{"compound": "La₀.₃₇₅Y₀.₆₂₅VO₄", "space_group": "I4₁/amd", "system": "statistically disordered mixed crystal", "method": "HSE06", "calculated E_gap [eV]": 4.5}
{"compound": "ferroelectric orthorhombic hafnium oxide", "system": "Zr_Hf-Oᵢ", "method": "HSE06", "remark": "the host may rearrange around Zr_Hf–O_i(+2)", "total magnetisation (charge state +2) [μ_B]": 0}